Computed values

Ba$_8$Ca$_8$La$_8$Bi$_7$SbO$_{48}$ [C2/m] | r²SCANh | calculated energy band gap: 3.6 eV
ZnGaPS [Pmn2$_1$] | HSE06 | calculated energy band gap: 2.9 eV